{"formula": "hardystonite (Ca2O7Si2Zn)", "case": "(1 0 1) facet", "xc": "HSE06, as a correction to r²SCAN+rVV10", "ionisation energy by HSE06 at the most stable face [eV]": 7.48, "electron affinity by HSE06 [eV]": 1.51}